derived from the RPA on the volume (on r2SCAN's orbitals) predicts that Si2N3H (#36) has a ρ_RPA of 2.733 g/cm^3. derived from the RPA on the volume (on r2SCAN's orbitals) gives Zn3Ta2O8 (#15) a ρ_RPA of 7.125 g/cm^3. derived from the RPA on the volume (on r2SCAN's orbitals) gives Rb2WO4 (#12) a ρ_RPA of 5.02 g/cm^3. derived from the RPA on the volume (on r2SCAN's orbitals) predicts that beta-ZrSi (Cmcm) has a ρ_RPA of 5.67 g/cm^3. Measurements on ZrSi (B27 orthorhombic, Pnma) find a density of 5.56 g/cm³.